amorphous InGaZnO4, In atom (bonded to 6 O; 3.66 Å from the defect) at an O vacancy holding one H (charge +1; as H on metal; the missing O was bonded to 2 Ga and 1 Zn; nearest metals Zn at 2.2 Å, Ga at 2.2 Å, Ga at 2.4 Å, Zn at 2.8 Å and Ga at 3.2 Å) / r2SCAN meta-GGA (remark: not checked against measurements; a learned potential made the glass; without the cell's charged background, about 0.2 eV higher per unit of positive charge; with the core hole its sign may differ) / In 1s binding energy shift without final-state effects, relative to the In average in the defect-free film: -0.23 eV / initial-state ΔBE(In 1s) vs. the same atom without the defect: -0.05 eV